Calculations on an Ag atom occupying a Mg lattice site (site 1 of 3) in Mg4H7F (Amm2) (1 in 8) with r2SCAN meta-GGA yield a net μ_spin per cell of 1 μB and a highest spin moment of any atom of 0.271 μB.

Calculations on the (001) ScAg2 surface (I4/mmm) (17.9 Å film) with GGA-PBE yield a vacuum work function of 4.4 eV.

With r2SCAN meta-GGA, we obtain for Mg2SnZrO6 (I4/m) a conduction-band effective mass of 0.34 m_0.

Calculations on a Te atom occupying an As lattice site in Ga2AsBi (R3m) (1 in 13) with DFT-LDA yield an a of 4.216 angstrom, a c-axis lattice parameter of 20.75 angstrom, an average nearest-neighbor distance at the 4-coordinate dopant site of 2.749 angstrom and a per-atom volume change ΔV/V0 of 1.500 %.

With GGA-PBEsol, we obtain for a (001)-oriented surface of galena (lead(II) sulfide) (8.8 Å film) a calculated minimum direct band gap of 0.872 eV. Experimentally, bulk PbS (rocksalt, Fm-3m) has a smallest direct gap of 0.41 eV (300 K).

Calculations on the (001) magnesium oxide surface (6.4 Å film) with vdW-DF yield a CBM depth below vacuum of 1.6 eV. When MgO (Fm-3m) is measured, the electron affinity is 1 eV.

Calculations on a sheet of Y2C2IBr (Cm) (1 layer) with PBE+D3(BJ) yield a ⟨dNN⟩ of 2.211 angstrom, a vertical distance between the top and bottom atoms of 6.822 angstrom, an a of 3.813 angstrom and a unit-cell parameter b of 7.062 angstrom.

Calculations on a neutral H interstitial in Ta2NbN3 (Pmc21) (24-atom cell) with GGA-PBE yield a maximum host-atom displacement of 0.044 angstrom.

With PBE+D4, we obtain for the (001) In2B surface (Pnnm) (5.7 Å film) a DOS near EF (about ±0.2 eV) of 0.355 states/eV per atom.

With BLYP, we obtain for the (001) W2Mo surface (I4/mmm) (9.4 Å film) a DOS near EF (about ±0.2 eV) of 0.957 states/eV per atom.

Calculations on the (001) Ti3CN2 surface (I4/mmm) (12.7 Å film) with RPBE yield a calculated band gap of 0.0 eV.

With GGA-PBEsol, we obtain for Cu2CdSnTeS3 (Cm) a ρ of 5.319 g/cm^3, a ⟨dNN⟩ of 2.372 angstrom, a mean Te–neighbor distance (4 nearest neighbors) of 2.655 angstrom and a mean S–neighbor distance (4 nearest neighbors) of 2.401 angstrom.

With r2SCAN meta-GGA, we obtain for Ag substituting for Cu in La2CuAl7 (P4mm) (1 in 4) a substitution energy of 0.2 eV.

With GGA-PBEsol, we obtain for In2CS (P3m1) an E_form of 0.2 eV/atom.

Calculations on a freestanding sheet of BiNbS2Se2 (Pm) (3 layers) with PBE+D3(BJ) (remark: doubtful) yield a CBM depth below vacuum of 5.3 eV.

Calculations on a Ga atom occupying a Si lattice site in β1-trinickel silicide (1 in 8) with GGA-PBE yield a substitution energy of 0.7 eV.